DFT results

compound, symmetry, system, method, remark, result
FrMnF3, Pm-3m, -, TASK, -, largest local spin magnetic moment μ_spin 4.690 μ_B
Ba6S5Te, C2/m, "Sb substituting for Te, 1 in 4", SOGGA11-X, "doubtful: differences from other cells or methods may come from unequal k-meshes, smearings or other settings", largest local spin magnetic moment μ_spin 0.494 μ_B
ordered In0.25Al0.75P0.625As0.375, P3m1, "neutral missing indium atom (next to 4 P), cell size N_atoms = 64", SCAN, -, largest local spin magnetic moment μ_spin 0.322 μ_B
Ga2V2O7, C2/m, -, hybrid DFT (HSE06), -, largest local spin magnetic moment μ_spin 1.106 μ_B
EuCrO4, I41/amd, "(110) surface, 5.2 Å film", PBEsol+SOC, -, largest local spin magnetic moment μ_spin 6.344 μ_B; largest orbital moment magnitude on any atom 0.564 μ_B
TlFeF6, R-3, -, DFT (r2SCAN), -, largest local spin magnetic moment μ_spin 4.266 μ_B
CrGe2F6, P-1, -, HISS, -, largest local spin magnetic moment μ_spin 3.371 μ_B
Sr2MnO3F, P4/nmm, "(100) surface, 3.8 Å film", hybrid DFT (HSE06), not the ground state, largest local spin magnetic moment μ_spin 3.361 μ_B